Calculated properties

formula  system  method  remark  isotropic component of the ¹H hyperfine tensor [MHz]  T(¹H) (A∥ = A_iso + 2T) [MHz]  net unpaired spin inside the atomic Voronoi polyhedron [electrons]
β-N4Si3  O interstitial defect neighboring a H interstitial defect, charge 0, spin 1/2, about C1 symmetry, nucleus: H with 1 O at 0.97 Å, part of the defect, 0.97 Å from the atom with the most spin  DD-PBE0 on HSE06 geometries  this charge is never the stable one  -44.9  32.0  0.020